First-principles data

Ca₂Mg₂SnGe (Imma) was studied in DFT (LDA), where its enthalpy of mixing ΔH_mix from the P4/nmm end members CaMgSn and CaMgGe equals 12.44 meV/atom.